crystal  space group  method  result
Pd$_3$Zn$_7$  No. 12  DFT-r2SCAN  absorption of a small sphere in water (400 to 700 nm) 27 μm²/μm³; absorption of a small sphere in water (700 to 1350 nm) 1.9 μm²/μm³
Cs$_2$Pd$_3$S$_4$  No. 194  r2SCAN+rVV10  calculated least direct gap 1.65 eV